According to DFT (r2SCAN), N-site-doped AlN (P63mc, [Se]/([Se]+[N]) = 2.78%, N_Se = 1.3×10²¹ cm⁻³) (neutral dopant array, unrelaxed cell (undoped r2SCAN lattice), site symmetry m, SOC off) (remark: not checked against measurements; one dopant per cell can't show mixed charge states) has a number of free carriers each dopant contributes to the host bands of 0.00.

According to DFT (r2SCAN), AlN (P63mc) with Ge on 1.39% of the Al sites (6.7×10²⁰ cm⁻³) (periodic array of neutral dopants, at the undoped r2SCAN lattice, no spin-orbit coupling) (remark: not checked against measurements; one dopant per cell can't show mixed charge states) has a number of free carriers each dopant contributes to the host bands of 0.00.

According to TASK on r2SCAN geometries, lead-doped GaAs (F-43m) with a dopant concentration of 3.4×10²⁰ atoms/cm³ (1.56% of the gallium replaced) (neutral dopants arranged periodically, fixed undoped r2SCAN cell, without spin-orbit interaction) (remark: not checked against measurements; one dopant per cell can't show mixed charge states) has a number of free carriers each dopant contributes to the host bands of 0.00.

According to DFT (r2SCAN), aluminum-doped GaSb (F-43m) with a dopant concentration of 5.5×10²⁰ atoms/cm³ (3.12% of the gallium replaced) (periodically arranged neutral impurities, cell dimensions from r2SCAN+rVV10 for the undoped crystal, no spin-orbit interaction) (remark: not checked against measurements) has a number of free carriers each dopant contributes to the host bands of 0.00.

According to DFT (r2SCAN), lead-doped InP (F-43m) with a dopant concentration of 3.1×10²⁰ atoms/cm³ (1.56% of the indium replaced) (periodically arranged neutral impurities, cell dimensions from r2SCAN+rVV10 for the undoped crystal, no spin-orbit interaction) (remark: not checked against measurements; one dopant per cell can't show mixed charge states) has a number of free carriers each dopant contributes to the host bands of 0.00.

At the TASK on r2SCAN+rVV10 geometries level, MoSe2 (2H polytype, P63/mmc) containing 6.7×10²⁰ S atoms per cm³ on 2.08% of its Se lattice sites (neutral dopants periodically arranged in the layered bulk, cell fixed to the undoped r2SCAN+rVV10 one, spin-orbit interaction omitted) (remark: not checked against measurements) shows a number of free carriers each dopant contributes to the host bands of 0.00.